When the neutral point defect V_Ge (3-fold site) in SnSi4C3Ge2 (#156) (30-atom supercell, referenced to the pure elements) is calculated with r2SCAN, the formation enthalpy is -0.30 eV.
When the point defect Si_P in ordered In0.5Ga0.5P0.5As0.5 (#160) (1 of 7 replaced) is calculated with PBE, the ΔE_sub is 1.77 eV.
When InGaAl2O6 (Cm) is calculated with SCAN (remark: doubtful: it includes the strain energy of another functional's geometry), the ΔH_mix relative to GaAlO3 (Cm) and InAlO3 (Cm) is -30.65 meV/atom.
We ran HSE03 on trirutile-type Li2TiF6 and found that its computed largest spacing between adjacent energy levels near the Fermi level is 6.362 eV and its computed HOMO-LUMO gap is 6.362 eV.